aluminum nitride (AlN), substitutional Hf on the Al site paired with substitutional Y on the Al site, charge 0, spin 1/2, about C1 symmetry, nucleus: Al with 4 N at 1.87 to 1.89 Å, 3.18 Å from the atom with the most spin; r2SCAN on HSE06 geometries (remark: the isotropic part lacks core polarization); isotropic ²⁷Al HFCC: 23.8 MHz; axial part b of the aluminum-27 hyperfine interaction (A∥ = A_iso + 2b): 1.01 MHz
gaseous Al(OH)2, name: dihydroxoaluminium; binary-encounter-Bethe (BEB) theory on Hartree-Fock orbitals with an ωB97M-V threshold (remark: this method missed its lab check); total electron-impact ionization cross section at the peak: 6.32 Å²
Si(100)-(2×1), with one Br on each dimer atom, etch step (*Si)2SiBr2 + Cl(g) → (*Si)SiBr2Cl + *Si• (Cl• breaking the Si-Si back bond; once the site has reacted with 1 Br2), 1.18 nm² cell; r2SCAN+rVV10 (remark: includes the strain of a crowded layer; one ligand starts as a bridge to another atom; other bonds change too; without the halogen atom's spin-orbit coupling); zero-point correction to ΔEr, infinitely separated reactants to product: 0.03 eV
Ir(111) (clean surface), ordered monolayer of the phosphonic acid C6H7O3P (R-PO(OH)2 → RPO3H* + ½ H2, R = phenyl), 4.49 molecules per square nanometre, with 2 in the computational cell; BEEF-vdW on rev-vdW-DF2 geometries (remark: this kind of calculation missed its lab check; such changes were mostly too negative); coating-induced work function change: -2.37 eV
Zn-substituted perovskite BaZrO₃ (1 Zn on Ba sites per 8 formula units), P1, zero stress; HSE06 on r2SCAN+rVV10 geometries (remark: not checked against measurements); theoretical Eg: 4.92 eV
MoHCp(CO)3 adsorbed on Mo(110) precovered with 9.1 CO per nm², 1.75 nm² surface supercell; rev-vdW-DF2; maximum C-O bond length within the adsorbate: 1.34 Å; intra-adsorbate Mo–H bond length: 1.89 Å
zircon-type hafnium orthosilicate, substitutional F on the O site paired with substitutional Ti on the Hf site, charge +1, atom: Ti with 7 O at 1.94 to 2.27 Å, part of the defect; r2SCAN ΔSCF (remark: such values missed their lab check, which had only other elements); Ti 2p BE shift referenced to the titanium-on-hafnium defect with charge 0: 0.44 eV; initial-state component of the Ti 2p XPS chemical shift, referenced to titanium substituting for hafnium in the 0 charge state: 0.36 eV; final-state contribution to the Ti 2p core-level shift relative to Ti on the Hf site in charge state 0: 0.08 eV
C [Fd-3m], Al on C's site next to N on C's site, in its lowest form at each charge; DD-r2SCAN; acceptor ionization energy (−/0): 4.76 eV; ∂(ε(0/-1) − E_VBM)/∂P: 13 meV/GPa; pressure coefficient of EC − ε(0/-1): -8 meV/GPa
Pca2₁ Hf₀.₅Zr₀.₅O₂ with 3.12% Ba on cation sites, compensated by vacancies on 1.56% of O sites, biaxially strained (0%) (001) film, single Zr₁₆Hf₁₅BaO₆₃ SQS, coherent polarization reversal by exchange of the polar and nonpolar spacer layers; DFT (LDA) (remark: the same calculation in r2SCAN+rVV10 missed its lab check; real films switch at far lower fields); intrinsic coercive field from the maximum slope of the switching path, forward: 11.6 MV/cm; ideal coercive field from the steepest point of the switching energy profile, backward: 9.6 MV/cm
gaseous PMe2(SiMe3), name: dimethyl(trimethylsilyl)phosphine; ωB97M-V//ωB97X-D3(BJ); positive-ion energy change on relaxing from the neutral's geometry: -0.72 eV
amorphous 1:3:6 indium-gallium-zinc oxide, Zn atom (bonded to 4 O; 3.41 Å from the defect) at an O vacancy with one H 2.4 Å away (charge -1; as H on metal; the missing O was bonded to 2 In, 1 Ga and 1 Zn; the metals nearest to the vacant site are In at 1.7 Å, Ga at 1.9 Å, Zn at 2.3 Å, In at 2.6 Å and Zn at 3.4 Å); DFT-r2SCAN (remark: not checked against measurements; a learned potential made the glass; it may ionize in a larger cell; metals trap two of the electrons, and in HSE06 such forms are almost never as stable as charge +1; without the cell's charged background, about 0.2 eV higher per unit of positive charge; with the core hole its sign may differ); Zn 1s binding energy shift without final-state effects, relative to the Zn average in the defect-free film: -0.08 eV; Zn 1s binding energy shift in the initial-state approximation, relative to the same atom without the defect: 0.18 eV
TaN/o-Hf₀.₅Zr₀.₅O₂/TaN stack in short circuit ((001)-oriented Pca2_1 film, Ta-terminated (111) electrodes), ordered-alloy film of 8 cation layers, rocksalt TaN strained to the film lattice, monodomain with sharp interfaces, P relative to cubic fluorite, 1/2 N added per outermost cation at the top interface, P directed away from the top electrode; LDA on r2SCAN+rVV10 geometries (remark: the same calculation in HSE06 missed its lab check; an electrode reconstructed); electron barrier height for polarization directed away from the interface: 0.83 eV; electron SBH at the interface on the head side of the polarization vector: 1.54 eV; hole SBH at the interface on the tail side of the polarization vector: 3.18 eV; hole Schottky barrier height with polarization pointing toward the interface: 2.47 eV
reaction Ti(C6H6)2(g) + 2 SiH2I2(g) → TiSi2(s) + C6H6(g) + 3 C2H2(g) + 2 H2(g) + 4 I(g); RPBE//rev-vdW-DF2 (remark: this method missed its lab check, putting depositions too far uphill); electronic contribution to the reaction energy: 11.19 eV; ΔrG at 200 °C, pi = 1 bar for every gas: 6.69 eV; ΔrG at 300 °C, pi = 1 bar for every gas: 5.81 eV; ΔrG at 400 °C, pi = 1 bar for every gas: 4.92 eV
HfZrO4 [Pc], C on O's site next to Y on Hf's site, polar orthorhombic phase, Hf and Zr in alternate (001) planes, charge +1, at a 3-fold site of O, C1 symmetry, local vibrational mode: the only one; DFT-r2SCAN (remark: its lab check passed, but had no case like this); Δω_harm (¹²C→¹³C at defect C): -29.1 cm-1
single Sb adatom on NH-covered TiN(111) (θ_NH = 1 ML, occupying the next N layer's sites); rev-vdW-DF2 (remark: the same calculation in r2SCAN+rVV10 missed its lab check on barriers; it has partly or wholly broken a bond of the surface; an idealized termination); minimum activation energy for surface diffusion by hopping: 0.843 eV
monoclinic hafnia [P2₁/c, #14], substitutional Mg on the Hf site paired with substitutional Ti on the Hf site, total magnetic moment 0 μB for q = 0 and 1 μB for q = -1, metastable configuration at q = 0; HISS (remark: may be a broken-symmetry spin state; one charge is never the lowest (negative U); such values missed their lab check); effective phonon energy ħΩ in charge state 0, along the 0/-1 configuration coordinate: 26 meV; lattice relaxation energy in charge state -1, starting from the relaxed structure of charge state 0: 1.39 eV; electron–phonon coupling strength (Huang–Rhys factor) in charge state -1, from the geometry of charge state 0: 43; effective phonon energy ħΩ in charge state -1, along the 0/-1 configuration coordinate: 28 meV
otherwise H-terminated Ge(110), reaction C2H4(g) → C2H4* (addition to dangling bonds; one C atom bonds to each site) at two top atoms that face each other across a trough (bare Ge and bare Ge), surface cell area 1.36 nm²; r2SCAN+rVV10; TS bond distance C-Ge, shorter of the two bonds formed in the reaction: 2.37 Å; TS bond distance C-Ge, longer of the two bonds formed in the reaction: 3.31 Å; lower limit of the transition-state imaginary frequency: 117 cm-1
SiH₂Cl adsorbed on the Si-terminated (011) surface of MnP-type RhSi (axes b < a < c) with 12.6 Si per nm² adsorbed beforehand, 1.58 nm² surface supercell; RPBE//rev-vdW-DF2 (remark: the same calculation in rev-vdW-DF2 missed its lab check on clean surfaces; an adsorbed state may be short-lived; the search may have missed a lower arrangement of the layer); ΔΔE_ads vs. clean surface (positive = weaker binding): 0.39 eV
gas-phase proton-transfer reaction InH₂F + H₂ → InH₃ + HF; PBE0-D3(BJ)//ωB97X-D3(BJ); ΔHr(T = 298 K): 60.2 kJ mol⁻¹
SiH2I2 adsorbed on Ni-terminated δ-Ni2Si(100) (axes b < a < c) precovered with 22.9 Ni per nm², 1.05 nm² surface supercell; rev-vdW-DF2 (remark: this method missed its lab check on clean surfaces; it may split as it lands); adsorption energy E_ads (negative = bound): -1.60 eV
bare W(110), surface W atom (bonded to 10 W, and to 2 C of the adsorbate; level with the adsorbate-free surface's top heavy atom) beside intact adsorbed W(CO)6, coverage 0.88 per nm²; r2SCAN+rVV10 (remark: partly dissociated, with a bond stretched by over 18%; at best metastable, as a reacted form is lower); minimum bond distance r_min(W–W): 2.67 Å; length of the longest tungsten–tungsten bond: 3.33 Å; shortest W–C bond length to the adsorbate: 2.05 Å; longest W–C bond length to the adsorbate: 2.65 Å
rutile GeO2 [P42/mnm], Au on Ge's site, net spin 0 μB at charge +1 and 1 μB at charge 0, in a metastable form at charge 0; r2SCAN + one-dimensional multiphonon theory with HSE06 coupling (remark: the carrier changes its orbital on the way; from an extrapolated curve; other routes probably dominate; such values missed their lab check badly, and real capture can be far faster); direct multiphonon electron capture cross-section at room temperature, charge state +1: 3.1e-15 cm²
clean m-ZrO₂(-111), C atom (bonded to H and 3 F) of intact adsorbed CHF3, adsorbed at an areal density of 0.75/nm²; r2SCAN ΔSCF on r2SCAN+rVV10 geometries (remark: not checked against measurements); initial-state contribution to the C 1s XPS shift relative to C bonded to H and 3 F in the isolated CHF₃ molecule: 0.45 eV
amorphous Si₂N₂O surface with 1.7 NH₂/nm², 3.4 OH/nm² and 3.4 NH/nm², etch step (*O)SiF3 + HCl(g) → *OH + SiClF3(g) (HCl breaking the last Si-O back bond; once the site has reacted with 2 HF; the site also has a dative bond to *NH2), at the Si coordinated before reaction to three F (1.64, 1.64, 1.67 Å), one N (1.75 Å) and one O (1.77 Å), the 1.77 Å bond breaking, 1.18 nm² cell; r2SCAN+rVV10 (remark: one patch of a glass that a learned potential made; one site of one small amorphous model; the reference surface relaxed to a lower form; the surface is metastable, as it has a lower form); vacuum-aligned HOMO level of the starting slab: -6.08 eV; LUMO level of the slab before the etch step (E_vac = 0): -1.62 eV; μ⊥(TS) − μ⊥(initial surface) per cell, positive toward the vacuum: -0.29 e Å; q_Hirshfeld(reacting O, TS): -0.27 e
fluorinated α-Al₂O₃(0001), θ(F) = 10.2 nm⁻², ligand transfer F* + HCl → Cl* + HF, which hands Cl to a top Al atom (originally bonded to 2 O and 2 F), surface unit cell of 1.37 nm²; HSE06-D3(BJ)//r2SCAN+rVV10 (remark: not checked against measurements; the starting site has a lower form); E(most strongly bound state found) − E(separated reactants): -0.64 eV; ΔE (most strongly bound state found → separated products): 0.72 eV
nickel monosilicide (NiSi) [Pnma, #62], MnP-type phase, cell edges b < a < c, uniaxial strain ⊥ (010), laterally clamped; RPBE (remark: not checked against measurements; not well converged with the k-mesh, so an early peak may not be real; in r2SCAN an instability sets in before the peak); theoretical strength in uniaxial strain, taken at the first true-stress peak: 30.8 GPa; engineering tensile strain at peak stress: 33.8 %
Si4O5N2 on Si(001), O atom (bonded to 2 Si at 1.60 to 1.61 Å with an angle of 142°; 3.5 Å from the defect's centre; 4.2 Å into the amorphous Si4O5N2 from the other interface) at an N dangling bond (backed by two Si) with O in place of the N (charge 0; 3.6 Å into the amorphous Si4O5N2 from the interface) in a stack; DFT-HSE06 (remark: one small model of the interface); IAO-derived net atomic charge q(O) in the ground state: -0.91 e
O interstitial at the a-SiO₂/a-InGaZnO₄ interface, structural model 2, distance to interface 2 = 5.2 Å, in a-InGaZnO₄, CN(O) = 1 at q = +2, CN(Si) = 1 and CN(Zn) = 2 at q = -2; HISS (remark: one site in one model; a metastable level in HSE06; its depth differs with its charge; the same calculation in HSE06 missed its lab check); Fermi level above the amorphous InGaZnO₄ VBM at which charge states -1 and -2 have equal formation energy: 2.01 eV
Pt(111) (clean surface), ordered monolayer of the phosphonic acid C11H26NO3P (R-PO(OH)2 → RPO3H* + ½ H2, R = 11-aminoundecyl), 5 molecules per square nanometre, with 1 in the computational cell; BEEF-vdW on rev-vdW-DF2 geometries (remark: not checked against measurements); φ (uncoated substrate): 5.92 eV
the aqueous cleavage of the Si-O bond of Si(OH)2F-OSi(OH)3 (a cluster model of SiO2) by water, no further explicit waters, etchant at 1 mol/L, associative path; PBE0-D3(BJ)/SMD//B3LYP-D4 (remark: this method missed its lab check; the change with temperature is unreliable); base-10 logarithm of the per-bond Eyring rate (s⁻¹) in neat water at 80 °C: -6.6; base-10 logarithm of the per-bond Eyring rate (s⁻¹) in neat water at 160 °C: -4.0
4H-silicon carbide, substitutional Al on the Si site paired with a vacancy on the Si sublattice, Si_h–Si_k site pair, M(q = -1) = 2 μ_B, M(q = -2) = 3 μ_B; DFT-HSE06 (remark: the same atoms are lower as another defect; the spin is unsure; may be a broken-symmetry spin state; the pair isn't bound at some charges; such energies were too low in their lab check); vertical emission energy for radiative electron capture at charge state -1: 1.21 eV; vertical excitation energy from the defect level to the CBM, initial charge state -2: 1.68 eV; Eem for hole capture at q = -2 (vertical, if radiative): 1.46 eV; E_abs for hole photoemission to the valence band from q = -1 (vertical): 1.93 eV
α-cristobalite SiO₂(101) slab bearing 4.9 single silanols (≡Si-OH) per square nanometer of surface, band of the antisymmetric B-O stretch of OH bonded to B (one mode per cell) at the reacting site before the step B-O-H* + HfCl4 → B-O-HfCl3* + HCl (earlier: BCl3 binds at O-H and loses Cl as HCl, then H2O replaces the grafted group's Cl with OH, releasing HCl (twice)), 1.6 nm² supercell; DFT-PBEsol; average length of the stretching bonds: 1.378 Å